Calculated properties

RPBE on r2SCAN geometries run on an extra La atom in amorphous W2C, relaxed from the largest voids, mean over sites (remark: not checked against measurements; a learned potential made the glass) finished: solution energy relative to bulk La = 2.37 eV
optB86b-vdW on r2SCAN geometries run on TiAl3 (titanium trialuminide) (I4/mmm), aluminum-site rhenium (ReAl), the lowest of the inequivalent sites (remark: not checked against measurements) finished: dissolution energy of Re with elemental bulk Re and Al as reference states = 0.97 eV
RPBE on r2SCAN geometries run on platinum interstitial in amorphous Ta50C25N25, relaxed from the largest voids, mean over sites (remark: not checked against measurements; a learned potential made the glass; the glass settled further at some sites; an estimate, as the glass settled further at some sites) finished: solution energy relative to bulk Pt = 0.30 eV
r2SCAN+rVV10 on rescaled r2SCAN geometries run on TiSi2 (titanium disilicide) (Cmcm), B bound to the Ti vacancy, B next to 3 Si and 3 Ti, host Si displaced off the lattice sites, including the vacancy's formation, B taken from α-rhombohedral B, removed Ti referred to the pure element (remark: not checked against measurements) finished: dissolution energy neglecting zero-point vibrations = 4.48 eV